First-principles data

r2SCAN meta-GGA predicts that Ba2PbSnSe3S (Pm, #6) (at the lattice parameters of Ba2CaSnSe3S) (remark: without LO-TO splitting) has a highest-frequency Γ mode without LO–TO splitting of 200 cm-1.

PET-MAD-S 1.6 (machine-learned potential) gives InGa5N3As3 (P3m1, #156) (remark: without LO-TO splitting) a highest-frequency Γ mode without LO–TO splitting of 626 cm-1.

DFT (PBEsol) gives Ba3B2Ti3O12 (P-62m, #189) (+1.6% equibiaxial strain in (0001)) (remark: without LO-TO splitting) a highest-frequency Γ mode without LO–TO splitting of 1285 cm-1.

DFT (PBEsol) predicts that CdHg5Te6 (P3m1, #156) (uniaxial [0001] strain of +1.6%) (remark: without LO-TO splitting) has a highest-frequency Γ mode without LO–TO splitting of 145 cm-1.

DFT (PBEsol) gives Ba2CaF6 (Immm) (remark: without LO-TO splitting) a highest-frequency Γ mode without LO–TO splitting of 331 cm-1.

HSE06 hybrid DFT predicts that ZrV2O4 (Imma, #74) (remark: without LO-TO splitting) has a highest-frequency Γ mode without LO–TO splitting of 685 cm-1.

DFT (PBEsol) predicts that B11 TiAu (P4/nmm, #129) (shear strain of +2.25% between the [110] and [001] directions) (remark: without LO-TO splitting) has a highest-frequency Γ mode without LO–TO splitting of 292 cm-1.

DFT (PBEsol) gives Ta3Mn (P4/mmm) (remark: without LO-TO splitting) a highest-frequency Γ mode without LO–TO splitting of 213 cm-1.

HSE12s gives Ti3Au (P4/mmm) (-1% biaxial strain in the (001) plane) (remark: without LO-TO splitting) a highest-frequency Γ mode without LO–TO splitting of 271 cm-1.

PET-OMat-S (machine-learned potential) gives Zr2NiP (Amm2, #38) (remark: without LO-TO splitting) a highest-frequency Γ mode without LO–TO splitting of 353 cm-1.

DFT (PBEsol) gives NaSrAlH6 (F-43m, #216) (shear strain of +3% between the [001] and [110] directions) (remark: without LO-TO splitting) a highest-frequency Γ mode without LO–TO splitting of 1508 cm-1.

r2SCAN meta-GGA predicts that RbKO2 (C2/c, #15) (uniaxial [001] strain of +0.75%) (remark: without LO-TO splitting) has a highest-frequency Γ mode without LO–TO splitting of 834 cm-1.

PET-OMat-S (machine-learned potential) predicts that TiHfV2N4 (P3m1) (remark: without LO-TO splitting) has a highest-frequency Γ mode without LO–TO splitting of 735 cm-1.

DFT (PBEsol) gives Ga5Al3P8 (R3m, #160) (remark: without LO-TO splitting) a highest-frequency Γ mode without LO–TO splitting of 464 cm-1.

SevenNet-l3i5 (machine-learned potential) predicts that PrOF (P4/nmm, #129) (remark: without LO-TO splitting) has a highest-frequency Γ mode without LO–TO splitting of 495 cm-1.

DFT (PBEsol) gives IrCoGeSi (Pmn21) (remark: without LO-TO splitting) a highest-frequency Γ mode without LO–TO splitting of 460 cm-1.

HSE06 hybrid DFT predicts that HfIrGa5 (P4/mmm, #123) (remark: without LO-TO splitting) has a highest-frequency Γ mode without LO–TO splitting of 250 cm-1.

MACE-MPA-0 (machine-learned potential) predicts that NiSi2 (nickel disilicide) (Fm-3m, #225) (-1% equibiaxial strain in (001)) (remark: without LO-TO splitting) has a highest-frequency Γ mode without LO–TO splitting of 279 cm-1.

MACE-MPA-0 (machine-learned potential) predicts that Nb2Os3Sn2 (R3m, #160) (remark: without LO-TO splitting) has a highest-frequency Γ mode without LO–TO splitting of 193 cm-1.

DFT (PBEsol) gives PdCu (P4/mmm, #123) (at the lattice parameters of AuCu) (remark: without LO-TO splitting) a highest-frequency Γ mode without LO–TO splitting of 194 cm-1.

HSE06 hybrid DFT predicts that RhCuTe4 (P2/m, #10) (remark: without LO-TO splitting) has a highest-frequency Γ mode without LO–TO splitting of 232 cm-1.

MACE-MPA-0 (machine-learned potential) predicts that Li5PSe (P4/mmm, #123) (remark: without LO-TO splitting) has a highest-frequency Γ mode without LO–TO splitting of 445 cm-1.

r2SCAN meta-GGA predicts that Ni3C (R-3c) (remark: without LO-TO splitting) has a highest-frequency Γ mode without LO–TO splitting of 686 cm-1.

DFT (PBEsol) predicts that Be2Zn5S5Te2 (R3m, #160) (remark: without LO-TO splitting) has a highest-frequency Γ mode without LO–TO splitting of 602 cm-1.